When tetragonal Y4AsSe3 (space group I4/mmm, tetragonal) is calculated with DFT (r2SCAN), the resistivity ρ at 300 K is 26.3 μΩ·cm. When cubic CsAgPdCl6 (space group F-43m, cubic) is calculated with DFT (r2SCAN), the average volume per atom is 27.8 Å^3/atom. We ran r2SCAN+rVV10 on orthorhombic ScOCl (space group Pmmn, orthorhombic) and found that its volumetric mass density is 2.90 g cm⁻³, its E_hull (compound itself excluded from the hull) is 18 meV atom⁻¹ and its cohesive energy is 6.12 eV atom⁻¹. When orthorhombic Li4Mg3In4Cl14 (space group Cmmm, orthorhombic) is calculated with hybrid DFT (HSE06), the calculated bandgap is 4.03 eV.